## RbCuIn2Br8 in R-3
r²SCAN+rVV10 results
calculated Eg: 1.28 eV

## hexagonal AgCaAs in P6₃mc, no. 186
HSE06 results
calculated Eg: 0.52 eV

## LaCoPdSb2 in P4/nmm
HSE06 results
calculated Eg: 0.00 eV

## rhombohedral Zr₃MnRb₂O₈ in R3m, no. 160
HSE06 results
calculated Eg: 4.14 eV